Calculated properties

La-Cu-In compound La2Cu2In (Immm, No. 71)
functional: HSE06
DOS within ~0.2 eV of EF: 0.588 states/eV per atom

W-Fe-Ir-Rh compound WFeIrRh (I-4m2, No. 119)
functional: HSE06
DOS within ~0.2 eV of EF: 0.405 states/eV per atom
spin polarization around the Fermi energy: -27.34 %
max. atomic spin moment ms: 3.357 μB